ZnSF$_2$ (space group R3, No. 146) by r2SCAN → theoretical density 2.67 g/cm^3, formation energy with respect to competing phases 159 meV/atom, energy of cohesion 3.30 eV atom⁻¹
LiTiW3Si8N16 (space group P-6m2) by r2SCAN → total magnetic moment per atom 0.0 Bohr magnetons per atom
Re$_2$MoAs$_7$ (space group Cmce, No. 64) by r²SCAN+rVV10 → calculated electronic band gap 1.0 eV
Ti$_{16}$N$_{17}$ (space group P$\bar{6}$m2, No. 187) by r²SCAN+rVV10 → calculated electronic band gap 0.0 eV
LiSr4B3N6 (space group Im-3m) by HSE06 → calculated electronic band gap 3.2 eV
Zr12Si8SeS3 (space group Pmm2) by r2SCAN → bulk modulus K 133 GPa
Ag$_3$LiGe$_2$O$_6$ (space group P6$_3$/mcm, No. 193) by r2SCAN → theoretical density 6.88 g/cm^3, formation energy with respect to competing phases -59 meV/atom, energy of cohesion 4.25 eV atom⁻¹
ordered Mg$_{0.25}$Cd$_{0.5}$Zn$_{0.25}$GeN$_2$ (space group Pc, No. 7) by HSE06+D3 → average volume per atom 12 A^3/atom
UTh$_2$Gd$_2$O$_{10}$ (space group C2/m, No. 12) by r2SCAN → largest local moment 6.87 μB, μ_0M_s 0.00 T, E(lowest non-FM order) − E(FM) -1 meV per magnetic atom
LuP2O2N3 (space group P21/c) by r2SCAN → bulk modulus K 161 GPa
BeZnTe$_2$(1 1 0) surface (space group Pmc2$_1$, No. 26) by r2SCAN → ionization potential 5.5 eV
ScSbO$_4$ (space group Pnc2, No. 30) by evGW0 → calculated electronic band gap 5.1 eV
TiBe$_2$N$_2$ (space group P$\bar{3}$m1, No. 164) by a learned potential, on a structure that the potential relaxed and DFT didn't → mean atomic volume of the structure optimised with a machine-learned potential and not with DFT 7.53 A^3/atom, ΔE$_f$ with both energy and relaxation from an ML potential instead of DFT -1.195 eV atom⁻¹, MLP-predicted formation energy with respect to competing phases for a structure relaxed by the MLP only, without DFT 153 meV/atom
Al$_2$Sr$_2$S$_5$ (space group P4$_1$2$_1$2, No. 92), iron substitutional on aluminum (FeAl) by r²SCAN, against HSE06's band edges → donor level below the CBM 3.87 eV, deepest defect energy level (above the VBM or below the CBM, whichever is closer) 2.00 eV, energy of the defect's acceptor level (E$_{VBM}$ = 0) 2.40 eV
MnGe$_2$ (space group I4/mcm, No. 140) by r2SCAN → largest local moment 2.69 μB, μ_0M_s 0.00 T, Fermi-level spin polarization magnitude 0.00 %, E(lowest non-FM order) − E(FM) -18 meV per magnetic atom
Nb$_6$CsP$_3$S$_6$ (space group P$\bar{6}$2m, No. 189) by r²SCAN+rVV10 → average volume per atom 22 A^3/atom